Calculated properties

* otherwise H-covered Si(001)-2×1, with one C atom just under the site, reaction Cl* + H* → HCl(g) (recombinative desorption) at the two atoms of one dimer (Si-Cl and Si-H), 2.36 nm² cell: r2SCAN+rVV10 (remark: not checked against measurements) reaction energy with products at infinite separation 3.16 eV, energy of reaction to the adsorbed products (desorption not included) 2.87 eV, product desorption energy 0.29 eV
* O<sub>2</sub> dissociation (O<sub>2</sub>* → 2 O*) on Ru(0001) with 5.9 preadsorbed C<sub>2</sub>H<sub>5</sub> per nm², 1.02 nm² of surface per periodic cell: r2SCAN+rVV10//rev-vdW-DF2 (remark: not checked against measurements; an adsorbed state may be short-lived) reaction energy E<sub>rxn</sub>, non-interacting separate adsorbates -4.22 eV
* uncovered Mo(110) surface, reaction Cl* + SiH3* → SiH3Cl (ligand's removal by a reducing agent's fragment; following SiH3Cl → SiH3* + Cl*; the grafted Si is bonded to three Mo of the surface), cell cross-section 1.12 nm² parallel to the surface: rev-vdW-DF2//r2SCAN+rVV10 (remark: not checked against measurements) reaction energy with products at infinite separation 3.53 eV
* amorphous Al<sub>2</sub>O<sub>3</sub> with 7.2 OH/nm², reaction [C5H7O2]* + Mo(NtBu)2(NMe2)2 → NMe2* + [C5H7O2]Mo(NtBu)2(NMe2)* (Mo(NtBu)2(NMe2)2 = bis(tert-butylimido)bis(dimethylamido)molybdenum) at a full inhibitor layer of acetylacetone (enol) (bound by Hacac + OH* → C5H7O2* + H2O; 3.6 per nm²), less one molecule per cell,, cell footprint 1.11 nm²: HSE06-D3(BJ)//r2SCAN+rVV10 (remark: not checked against measurements; one patch of a glass that a learned potential made; the slab has a lower form) reaction energy with the products still adsorbed, referenced to the separated reactants 0.74 eV
* surface step [Al(C<sub>2</sub>H<sub>5</sub>)(acac)]_ads → [Al(C<sub>2</sub>H<sub>5</sub>)]_ads + [acac]_ads on the Al/Sc-terminated (111) facet of Al<sub>3</sub>Sc, acac: acetylacetonate: optB88-vdW//rev-vdW-DF2 (remark: this method puts whole depositions too far uphill) reaction energy E<sub>rxn</sub>, non-interacting separate adsorbates 0.13 eV
* Si<sub>2</sub>N<sub>2</sub>O in the amorphous state, reaction Si-O + H2 → Si-H + H-O of one molecule with one Si-O bond, one bond selected for low E<sub>TS</sub>, r = 1.63 Å, θ(Si–O–Si) = 120°, nearest neighbors of attacked Si: 3 O and 1 N, of leaving O: 2 Si: r2SCAN on r2SCAN+rVV10 geometries (remark: the same calculation in r2SCAN+rVV10 missed its lab check on reaction energies; a learned potential made the glass; the attacked bond doesn't fully break) E(product) − E(empty glass) − E(free molecule) 0.51 eV
* H transfer to the surface, BHOC(CH<sub>3</sub>)(CHC(CH<sub>3</sub>)(O))* → BOC(CH<sub>3</sub>)(CHC(CH<sub>3</sub>)(O))* + H*, on Cu(111): rev-vdW-DF2 (remark: not checked against measurements) reaction energy E<sub>rxn</sub>, non-interacting separate adsorbates 0.01 eV
* the reaction cyclo[C(CH2CH3)(SiH3)CHCHCHCH]* → (EtCp)* + SiH3* on Ni-terminated δ-Ni2Si(100) (axes b < a < c): RPBE//rev-vdW-DF2 (remark: not checked against measurements) reaction energy E<sub>rxn</sub>, non-interacting separate adsorbates -0.56 eV